Relaxed structures from a DFT study of these cases:
- the etch step (*Si)(*SiF)SiF2 + Br(g) → (*Si)SiBrF2 + *SiF• (Br• breaking the Si-Si chain bond; once the site has reacted with 1 F2) on Si(110), with one F on each top Si atom
- the etch step Br(g) → Br (on the site's own Si), with the surface's Si-Si parted (the first reaction of Br• near the Si-Si chain bond of (*Si)(*SiF)SiF2; once the site has reacted with 1 F2) on Si(110), with one F on each top Si atom

They can include metastable forms and reference structures, such as a clean host or a free molecule. Learned potentials proposed many of the starting structures, and made any amorphous part.

A slab (BrF14H12Si60, net moment 1 μB), relaxed in r2SCAN+rVV10 with the first 24 atoms held:
87
Lattice="11.531 0 0 0 10.8715 0 0 0 22.5" pbc="T T F"
H 0 0.874 6
H 3.844 0.874 6
H 7.687 0.874 6
H 1.922 3.203 6
H 5.766 3.203 6
H 9.609 3.203 6
H 0 6.309 6
H 3.844 6.309 6
H 7.687 6.309 6
H 1.922 8.639 6
H 5.766 8.639 6
H 9.609 8.639 6
Si 0 0 7.214
Si 3.844 0 7.214
Si 7.687 0 7.214
Si 1.922 4.077 7.214
Si 5.766 4.077 7.214
Si 9.609 4.077 7.214
Si 0 5.436 7.214
Si 3.844 5.436 7.214
Si 7.687 5.436 7.214
Si 1.922 9.513 7.214
Si 5.766 9.513 7.214
Si 9.609 9.513 7.214
Si 0 1.383 9.102
Si 3.858 1.364 9.132
Si 7.678 1.358 9.139
Si 1.934 2.712 9.11
Si 9.596 2.715 9.123
Si 3.854 6.791 9.121
Si 7.676 6.783 9.134
Si 11.527 6.79 9.121
Si 1.923 8.147 9.119
Si 9.602 8.148 9.124
Si 5.767 8.156 9.128
Si 5.772 2.736 9.187
Si 0 0.035 11.006
Si 3.846 0.005 11.048
Si 1.942 4.064 11.019
Si 0 5.383 11.004
Si 3.855 5.421 11.027
Si 1.913 9.547 11.003
Si 5.763 9.519 11.043
Si 9.621 9.558 11.004
Si 7.679 0.009 11.069
Si 9.591 4.057 11.05
Si 7.688 5.429 11.066
Si 5.767 4.063 11.186
Si 11.519 1.394 12.919
Si 1.93 2.706 12.929
Si 0.026 6.776 12.866
Si 3.846 6.806 12.895
Si 7.751 6.893 12.893
Si 1.92 8.138 12.859
Si 9.692 8.183 12.882
Si 3.815 1.28 13.027
Si 9.562 2.714 12.984
Si 5.769 8.174 12.963
Si 7.67 1.294 13.053
Si 5.721 2.667 13.16
Si 0.039 0.021 14.802
Si 1.848 4.078 14.823
Si 3.701 5.477 14.796
Si 11.517 5.468 14.795
Si 1.85 9.412 14.8
Si 9.731 9.481 14.828
Si 9.628 4.111 14.88
Si 7.96 5.767 14.92
Si 5.762 9.463 14.948
Si 3.751 10.718 14.936
Si 7.768 10.709 14.95
F 6.426 5.367 15.255
Si 5.842 2.964 15.556
F 5.689 1.397 15.855
F 7.357 3.167 15.994
F 3.729 6.51 16.019
F 0.055 0.912 16.131
F 1.781 3.146 16.123
F 11.525 6.361 16.124
F 8.288 6.761 16.109
F 1.738 8.48 16.098
F 9.859 3.244 16.203
F 5.793 8.435 16.18
F 9.951 8.658 16.182
F 8.043 0.615 16.327
F 3.389 0.677 16.266
Br 4.665 3.782 17.229

A slab (F14H12Si60), relaxed in r2SCAN+rVV10 with the first 24 atoms held:
86
Lattice="11.531 0 0 0 10.8715 0 0 0 25" pbc="T T F"
H 0 0.874 6
H 3.844 0.874 6
H 7.687 0.874 6
H 1.922 3.203 6
H 5.766 3.203 6
H 9.609 3.203 6
H 0 6.309 6
H 3.844 6.309 6
H 7.687 6.309 6
H 1.922 8.639 6
H 5.766 8.639 6
H 9.609 8.639 6
Si 0 0 7.214
Si 3.844 0 7.214
Si 7.687 0 7.214
Si 1.922 4.077 7.214
Si 5.766 4.077 7.214
Si 9.609 4.077 7.214
Si 0 5.436 7.214
Si 3.844 5.436 7.214
Si 7.687 5.436 7.214
Si 1.922 9.513 7.214
Si 5.766 9.513 7.214
Si 9.609 9.513 7.214
Si 0.007 1.367 9.116
Si 3.842 1.355 9.142
Si 7.687 1.356 9.127
Si 1.928 2.723 9.127
Si 5.768 2.716 9.13
Si 9.607 2.713 9.126
Si 3.846 6.8 9.126
Si 7.685 6.797 9.129
Si 11.525 6.789 9.127
Si 1.915 8.145 9.116
Si 5.765 8.157 9.127
Si 9.61 8.158 9.142
Si 0.011 0.02 11.032
Si 1.933 4.09 11.042
Si 5.761 4.075 11.05
Si 9.599 4.077 11.039
Si 3.853 5.436 11.039
Si 7.691 5.438 11.05
Si 11.52 5.422 11.042
Si 1.911 9.493 11.032
Si 5.76 9.52 11.043
Si 7.692 10.865 11.043
Si 9.63 9.537 11.058
Si 3.822 10.848 11.059
Si 0.004 1.431 12.914
Si 5.724 2.645 12.913
Si 7.729 6.868 12.912
Si 1.918 8.083 12.914
Si 3.805 1.279 13.018
Si 7.679 1.344 12.961
Si 1.949 2.741 12.959
Si 9.571 2.751 12.976
Si 3.881 6.762 12.976
Si 11.504 6.773 12.959
Si 5.774 8.169 12.961
Si 9.648 8.233 13.015
Si 0.064 0.08 14.803
Si 1.856 9.434 14.805
Si 7.672 0.011 14.904
Si 1.925 4.102 14.886
Si 9.572 4.083 14.928
Si 3.876 5.43 14.928
Si 11.522 5.412 14.885
Si 5.784 9.5 14.904
Si 9.672 9.667 14.945
Si 3.783 10.714 14.949
Si 5.388 3.617 15.016
Si 8.059 5.895 15.015
F 4.535 2.553 15.839
F 6.776 3.536 15.804
F 6.666 5.968 15.794
F 8.904 6.959 15.847
F 0.153 1.006 16.108
F 1.762 8.506 16.108
F 7.603 0.949 16.201
F 9.574 3.119 16.202
F 1.876 3.18 16.195
F 0.037 6.334 16.194
F 3.876 6.396 16.201
F 5.858 8.559 16.2
F 3.586 0.422 16.428
F 9.873 9.083 16.421

A slab (BrF14H12Si60, net moment 1 μB), relaxed in r2SCAN+rVV10 with the first 24 atoms held:
87
Lattice="11.531 0 0 0 10.8715 0 0 0 25" pbc="T T F"
H 0 0.874 6
H 3.844 0.874 6
H 7.687 0.874 6
H 1.922 3.203 6
H 5.766 3.203 6
H 9.609 3.203 6
H 0 6.309 6
H 3.844 6.309 6
H 7.687 6.309 6
H 1.922 8.639 6
H 5.766 8.639 6
H 9.609 8.639 6
Si 0 0 7.214
Si 3.844 0 7.214
Si 7.687 0 7.214
Si 1.922 4.077 7.214
Si 5.766 4.077 7.214
Si 9.609 4.077 7.214
Si 0 5.436 7.214
Si 3.844 5.436 7.214
Si 7.687 5.436 7.214
Si 1.922 9.513 7.214
Si 5.766 9.513 7.214
Si 9.609 9.513 7.214
Si 0.01 1.361 9.119
Si 7.687 1.352 9.131
Si 1.926 2.721 9.13
Si 5.767 2.707 9.112
Si 9.608 2.708 9.124
Si 3.843 6.803 9.124
Si 7.684 6.802 9.126
Si 11.528 6.792 9.128
Si 1.917 8.153 9.125
Si 5.762 8.162 9.13
Si 9.611 8.159 9.141
Si 3.84 1.35 9.15
Si 0.016 0.01 11.037
Si 1.931 4.084 11.048
Si 5.762 4.074 11.016
Si 9.599 4.079 11.032
Si 3.852 5.428 11.026
Si 7.689 5.436 11.037
Si 11.521 5.422 11.042
Si 5.754 9.524 11.05
Si 1.921 9.486 11.058
Si 9.627 9.537 11.058
Si 3.825 10.867 11.091
Si 7.689 10.866 11.053
Si 5.718 2.632 12.837
Si -0.001 1.436 12.905
Si 7.722 6.858 12.905
Si 1.93 8.06 12.944
Si 7.668 1.364 12.968
Si 1.942 2.747 12.979
Si 9.569 2.752 12.964
Si 3.897 6.719 12.978
Si 11.498 6.771 12.96
Si 5.769 8.153 12.955
Si 9.639 8.229 13.012
Si 3.809 1.301 13.071
Si 0.048 0.085 14.789
Si 1.837 9.439 14.823
Si 7.656 0.018 14.901
Si 1.881 4.108 14.903
Si 9.555 4.067 14.92
Si 11.487 5.415 14.889
Si 5.788 9.478 14.896
Si 9.655 9.669 14.936
Si 3.795 5.475 14.997
Si 8.042 5.866 14.995
Si 3.789 10.69 14.974
F 6.673 3.452 15.629
F 4.428 2.528 15.756
F 6.666 5.908 15.824
F 8.87 6.942 15.831
F 0.137 1.006 16.1
Si 5.193 3.892 16.052
F 3.642 6.646 16.087
F 7.578 0.925 16.222
F 9.532 3.101 16.194
F 1.826 3.191 16.219
F 0.002 6.342 16.196
F 5.895 8.529 16.186
F 1.669 8.576 16.16
F 9.847 9.075 16.409
F 3.638 0.371 16.469
Br 5.136 4.259 18.194

A slab (BrF14H12Si60, net moment 1 μB), relaxed in r2SCAN+rVV10 with the first 24 atoms held:
87
Lattice="11.531 0 0 0 10.8715 0 0 0 22.5" pbc="T T F"
H 0 0.874 6
H 3.844 0.874 6
H 7.687 0.874 6
H 1.922 3.203 6
H 5.766 3.203 6
H 9.609 3.203 6
H 0 6.309 6
H 3.844 6.309 6
H 7.687 6.309 6
H 1.922 8.639 6
H 5.766 8.639 6
H 9.609 8.639 6
Si 0 0 7.214
Si 3.844 0 7.214
Si 7.687 0 7.214
Si 1.922 4.077 7.214
Si 5.766 4.077 7.214
Si 9.609 4.077 7.214
Si 0 5.436 7.214
Si 3.844 5.436 7.214
Si 7.687 5.436 7.214
Si 1.922 9.513 7.214
Si 5.766 9.513 7.214
Si 9.609 9.513 7.214
Si 0 1.389 9.099
Si 3.861 1.367 9.137
Si 7.672 1.363 9.127
Si 1.937 2.716 9.118
Si 9.594 2.713 9.111
Si 0.002 6.791 9.121
Si 3.854 6.778 9.13
Si 7.673 6.782 9.134
Si 1.931 8.148 9.118
Si 9.603 8.14 9.117
Si 5.76 8.151 9.128
Si 5.77 2.745 9.202
Si 11.524 0.034 10.996
Si 1.941 4.059 11.04
Si 9.591 4.055 11.03
Si -0.001 5.379 11
Si 5.756 9.517 11.041
Si 1.912 9.567 10.988
Si 9.618 9.554 10.987
Si 7.674 10.866 11.033
Si 3.853 0.025 11.069
Si 3.86 5.417 11.053
Si 7.686 5.428 11.066
Si 5.775 4.055 11.229
Si 1.897 8.152 12.829
Si 11.526 1.355 12.933
Si 9.571 2.679 12.934
Si 0.009 6.777 12.857
Si 3.833 6.857 12.888
Si 7.757 6.886 12.897
Si 9.683 8.187 12.867
Si 7.681 1.268 13.004
Si 1.918 2.698 12.956
Si 5.782 8.187 12.972
Si 3.839 1.311 13.06
Si 5.786 2.667 13.238
Si 3.614 5.468 14.709
Si 1.759 4.09 14.832
Si 9.552 4.063 14.822
Si 11.42 5.466 14.782
Si 1.863 9.384 14.788
Si 9.714 9.452 14.828
Si 0.038 10.849 14.833
Si 7.852 5.688 14.898
Si 3.744 10.721 14.939
Si 7.785 10.727 14.909
F 6.273 5.333 15.042
Si 5.769 9.489 14.956
Si 5.763 2.928 15.675
F 5.695 1.369 16.008
F 1.811 8.378 16.038
F 9.829 3.123 16.091
F 3.911 6.231 16.078
F 11.412 6.35 16.117
F 8.122 6.643 16.131
F 8.103 0.747 16.211
F 0.07 0.876 16.156
F 1.721 3.214 16.167
F 4.358 3.46 16.192
F 5.787 8.465 16.191
F 9.846 8.574 16.16
F 3.362 0.668 16.27
Br 7.132 3.61 17.267

A slab (BrF14H12Si60, net moment 1 μB), relaxed in r2SCAN+rVV10 with the first 24 atoms held:
87
Lattice="11.531 0 0 0 10.8715 0 0 0 22.5" pbc="T T F"
H 0 0.874 6
H 3.844 0.874 6
H 7.687 0.874 6
H 1.922 3.203 6
H 5.766 3.203 6
H 9.609 3.203 6
H 0 6.309 6
H 3.844 6.309 6
H 7.687 6.309 6
H 1.922 8.639 6
H 5.766 8.639 6
H 9.609 8.639 6
Si 0 0 7.214
Si 3.844 0 7.214
Si 7.687 0 7.214
Si 1.922 4.077 7.214
Si 5.766 4.077 7.214
Si 9.609 4.077 7.214
Si 0 5.436 7.214
Si 3.844 5.436 7.214
Si 7.687 5.436 7.214
Si 1.922 9.513 7.214
Si 5.766 9.513 7.214
Si 9.609 9.513 7.214
Si 0.015 1.373 9.115
Si 3.849 1.359 9.142
Si 7.677 1.357 9.124
Si 1.936 2.724 9.126
Si 5.769 2.729 9.149
Si 9.603 2.706 9.121
Si -0.001 6.793 9.122
Si 3.847 6.785 9.141
Si 7.678 6.801 9.118
Si 1.925 8.15 9.127
Si 5.753 8.158 9.131
Si 9.61 8.15 9.122
Si 0.017 0.02 11.026
Si 1.929 4.085 11.046
Si 9.584 4.07 11.031
Si 7.681 5.443 11.029
Si 11.515 5.403 11.016
Si 1.93 9.504 11.05
Si 5.735 9.522 11.049
Si 9.631 9.559 11.001
Si 7.674 10.852 11.027
Si 3.829 0.026 11.088
Si 5.779 4.05 11.109
Si 3.866 5.416 11.064
Si 7.761 6.925 12.845
Si 11.513 1.406 12.926
Si 11.508 6.761 12.914
Si 1.93 8.065 12.926
Si 9.682 8.231 12.914
Si 7.661 1.297 12.955
Si 3.852 1.368 13.041
Si 1.913 2.734 12.965
Si 9.539 2.717 12.952
Si 3.906 6.743 13.006
Si 5.778 8.2 12.993
Si 5.799 2.719 13.067
Si 0.03 0.035 14.812
Si 11.299 5.437 14.844
Si 1.862 9.436 14.804
Si 1.652 4.076 14.884
Si 9.379 4.067 14.878
Si 7.84 5.833 14.885
Si 9.681 9.551 14.871
Si 3.746 10.793 14.935
Si 7.726 10.818 14.903
Si 3.524 5.459 14.98
Si 5.751 9.54 14.959
F 6.243 5.745 15.15
Si 6.198 3.226 15.548
F 4.485 4.147 15.506
F 5.486 1.844 15.928
F 0.069 0.941 16.133
F 11.354 6.373 16.143
F 8.298 6.799 16.054
F 1.778 8.52 16.121
F 7.889 0.897 16.196
F 1.726 3.158 16.193
F 9.536 3.16 16.185
F 3.668 6.415 16.227
F 5.769 8.535 16.21
F 9.863 8.757 16.246
F 3.384 0.664 16.31
Br 6.675 3.986 17.62
